DFT results

| Formula | Space group | Case | Method | Remark | Result |
|---|---|---|---|---|---|
| the gas-phase protolysis YCp3 + HCOOH → Y(HCOO)Cp2 + CpH | - | - | PBE0-D3(BJ)//ωB97X-D3(BJ) | the same calculation in ωB97M-V missed its lab check on activation energies | activation enthalpy at 298 K (from separated reactants, singlet path) -33.0 kJ/mol |
| silicon carbodiimide nitride | Aea2 | carbon-site iridium (IrC) | DD-RSH-CAM | - | zero phonon line (hole capture at charge -2) 4.96 eV; relaxation energy (hole capture at charge -2) 1.15 eV; mean phonon energy (hole capture at charge -2) 92 meV; classical barrier to nonradiative capture (hole capture at charge -2) 3.16 eV; emission peak if radiative (hole capture at charge -2) 3.81 eV; emission width at 300 K (hole capture at charge -2) 0.79 eV |